Calculated properties

Within DFT-PBEsol, Cl substituting for Te (site 3 of 4) in CsTe4 (space group P21/c) (1 in 32) is found to have a calculated widest gap near the Fermi level of 0.403 eV and a calculated gap between filled and empty levels of 0.000 eV.
Pb on the Al site (PbAl) in YCuAl (space group P31m) (1 in every 9 substituted) was studied in DFT (LDA), where its density of states within about 0.4 eV of the Fermi level equals 0.570 states/eV per atom.